Computed values

interstitial O atom in the vicinity of the a-Al2O3/a-InGaZnO4 interface (z = 0.5 Å into a-InGaZnO4 (z = 0 at interface 1), nearest bonded atoms 1 O at q = +2, 2 Ga and 1 Zn at q = -2) was studied in DFT-r2SCAN (remark: one site in one model; shallow levels aren't counted; includes a wider rearrangement of the stack; the defect moves or rebonds away from this site), where its stable charge state q at EF = EV (amorphous InGaZnO4) equals 2 e and its defect charge state with the Fermi level at the conduction band edge of amorphous InGaZnO4 equals -2 e.
Within DFT-r2SCAN, V_O defect in the interface region of a-SiO2 on a-InGaZnO4 (at a depth of 0.1 Å in amorphous SiO2 from interface 2, with 2 In and 1 Si nearest neighbors) (remark: one site in one model; shallow levels aren't counted; a nearby site is lower; a lower state of another sort isn't counted) is found to have a stable charge state q at EF = EV (amorphous InGaZnO4) of 2 e and a defect charge state with the Fermi level at the conduction band edge of amorphous InGaZnO4 of 0.00 e.